When an ordered monolayer of the thiol C12H23F3S (R-SH → RS* + H*, R = 12,12,12-trifluorododecyl, H* on a surface anion) on bare anatase TiO2(101) slab (3.45 molecules per nm², 2 per cell) is calculated with rev-vdW-DF2 (remark: protons moved, so the layer isn't quite the equation's product), the number of gauche bonds in the tails is 0 per cell, the mean number of bonds to the surface is 1 per molecule and the mean bond length from the molecule's S to the surface's Ti is 2.79 Å. When an ordered monolayer of the alcohol C12H26O (R-OH → RO* + H*, R = dodecyl, H* on a surface anion) on bare monoclinic WO3(001) (3.69 molecules per nm², 2 per cell) is calculated with rev-vdW-DF2 (remark: protons moved, so the layer isn't quite the equation's product), the number of gauche bonds in the tails is 0 per cell, the mean number of bonds to the surface is 1 per molecule and the mean bond length from the molecule's O to the surface's W is 2.27 Å. We ran rev-vdW-DF2 on an ordered monolayer of the phosphonic acid C10H6F17O3P (R-PO(OH)2 → RPO3* + H2, R = 1H,1H,2H,2H-perfluorodecyl) on bare TiN(100) (3.74 molecules per nm², 2 per cell) and found that its number of gauche bonds in the tails is 0 per cell, its mean number of bonds to the surface is 3 per molecule and its mean bond length from the molecule's O to the surface's Ti is 2.00 Å. We ran rev-vdW-DF2 on an ordered monolayer of the carboxylic acid C9H18O2 (R-COOH → RCOO* + H*, R = octyl, H* on a surface anion) on pristine (111) face of Cu2O (4.84 molecules per nm², 3 per cell) (remark: a non-stoichiometric surface may be more stable; not every molecule is bonded to the surface; protons moved, so the layer isn't quite the equation's product; includes a rearrangement of the surface) and found that its number of gauche bonds in the tails is 0 per cell, its mean number of bonds to the surface is 0.67 per molecule and its mean bond length from the molecule's O to the surface's Cu is 1.85 Å.